Computed values

crystal & symmetry & functional & result \\
\hline
K2WCl4F2 & C2/m & r²SCAN+U+rVV10 & highest spin moment in any atom-centred sphere 0.87 Bohr magnetons \\
Sr2Ti2SbAsOF2 & I4mm & r2SCAN & highest spin moment in any atom-centred sphere 0.48 Bohr magnetons \\
CsUCl5 & C2/c & r²SCAN+U & highest spin moment in any atom-centred sphere 1.87 Bohr magnetons; splitting between spin-up and spin-down bands averaged over the top 1 eV of filled states 0.007 eV; average spin splitting in the lowest 1 eV of unoccupied states 0.008 eV; energy by which the best altermagnetic configuration is favored over the best non-altermagnetic one 0.0 meV per magnetic atom \\
NbMn4P2 & P42/mnm & r2SCAN & highest spin moment in any atom-centred sphere 2.11 Bohr magnetons; splitting between spin-up and spin-down bands averaged over the top 1 eV of filled states 0.071 eV; average spin splitting in the lowest 1 eV of unoccupied states 0.069 eV; maximal spin polarization P of the charge current 47 %; energy by which the best altermagnetic configuration is favored over the best non-altermagnetic one 5.1 meV per magnetic atom \\
LiUSn2S5 & Cmc21 & r²SCAN+rVV10 & highest spin moment in any atom-centred sphere 1.22 Bohr magnetons; energy by which the best altermagnetic configuration is favored over the best non-altermagnetic one -7.2 meV per magnetic atom \\
Zn2Ir2CoFeTa2 & No. 115 & r2SCAN & highest spin moment in any atom-centred sphere 2.18 Bohr magnetons \\
NaAc3Co2O9 & P321 & r²SCAN+U & highest spin moment in any atom-centred sphere 1.03 Bohr magnetons; energy by which the best altermagnetic configuration is favored over the best non-altermagnetic one -8.7 meV per magnetic atom \\
AlAgCl5 & No. 15 & r²SCAN+rVV10 & highest spin moment in any atom-centred sphere 0.29 Bohr magnetons; energy by which the best altermagnetic configuration is favored over the best non-altermagnetic one -1.6 meV per magnetic atom \\
MnCr2MoB4 & No. 25 & r2SCAN & highest spin moment in any atom-centred sphere 2.38 Bohr magnetons \\
CrPTeS3 & C2/m & r²SCAN+rVV10 & highest spin moment in any atom-centred sphere 2.73 Bohr magnetons \\
SnAl2Ti5 & No. 139 & r2SCAN & highest spin moment in any atom-centred sphere 0.38 Bohr magnetons; splitting between spin-up and spin-down bands averaged over the top 1 eV of filled states 0.081 eV; average spin splitting in the lowest 1 eV of unoccupied states 0.095 eV; maximal spin polarization P of the charge current 18 %; energy by which the best altermagnetic configuration is favored over the best non-altermagnetic one -6.3 meV per magnetic atom \\
V2Ni3Ru3 & Pmmm & r2SCAN & highest spin moment in any atom-centred sphere 0.23 Bohr magnetons \\
MgNiF4 & I41md & r²SCAN+U & highest spin moment in any atom-centred sphere 1.75 Bohr magnetons; splitting between spin-up and spin-down bands averaged over the top 1 eV of filled states 0.057 eV; average spin splitting in the lowest 1 eV of unoccupied states 0.038 eV; energy by which the best altermagnetic configuration is favored over the best non-altermagnetic one 1.3 meV per magnetic atom \\
Co(C2H8N2)(C2O4) & P-1 & r²SCAN+rVV10 & highest spin moment in any atom-centred sphere 2.58 Bohr magnetons \\
Fe3Nb2Ge & No. 194 & r2SCAN & highest spin moment in any atom-centred sphere 2.45 Bohr magnetons; energy by which the best altermagnetic configuration is favored over the best non-altermagnetic one -248 meV per magnetic atom \\
MnSr2S2F2 & No. 115 & r2SCAN & highest spin moment in any atom-centred sphere 4.13 Bohr magnetons \\